Calculated properties

[r2SCAN] cubic ZnIr2Te4 [Fd-3m] (remark: without LO-TO splitting): highest-frequency Γ mode without LO–TO splitting = 206 cm^-1